Computed values

Crystal & Symmetry & Case & Method & Result \\
\hline
(1 1 0) Hf3Pd5 surface & P4/mmm & 9.6 Å film & HSE06 & calculated band gap 0.00 eV \\
MgSc2GeO6 & R3 & neutral native O interstitial, 40-atom cell, from the pure elements & PBEsol & defect formation energy 1.65 eV \\